Compound & Space group & Case & Functional & Binding energy of one added C atom [eV] & Volume that one added C atom takes up [Å³] & Change of the cell's net moment with one C atom added [μB] \\
\hline
Ti3P-type Nb3Si & P42/n & interstitial C & r²SCAN & 0.03 & 6.7 & 0.00 \\